BeK3H5 [P63mc] | r²SCAN+rVV10 | net magnetic moment μ: 0.0 μ_B/atom
Hf5Lu [P-62m] | r2SCAN | net magnetic moment μ: 0.0 μ_B/atom
GaPtIrMg [F-43m] | PBE | net magnetic moment μ: 0.0 μ_B/atom
CsTaCl6 [F-43m] | r²SCAN+rVV10 | net magnetic moment μ: 0.0 μ_B/atom
Ag2TeS [P21/c] | PBE | net magnetic moment μ: 0.0 μ_B/atom
RbSbS2 [P-1] | PBE | net magnetic moment μ: 0.0 μ_B/atom
WTaHfB6 [P-6m2] | r2SCAN | net magnetic moment μ: 0.0 μ_B/atom
Au3FeCl6 [P-31m] | r²SCAN+U+rVV10 | net magnetic moment μ: 0.0 μ_B/atom
Cs2AgTaS4 [F222] | r²SCAN+rVV10 | net magnetic moment μ: 0.0 μ_B/atom
Fe2YB2 [I4/mmm] | PBE | net magnetic moment μ: 0.0 μ_B/atom
BeNaH3 [P212121] | r2SCAN | net magnetic moment μ: 0.0 μ_B/atom
PdMg [P4/mmm] | r2SCAN | net magnetic moment μ: 0.0 μ_B/atom